Within SCAN, SnC in P6₃/mmc, No. 194 is found to have an atomic volume of 15.7 A^3/atom.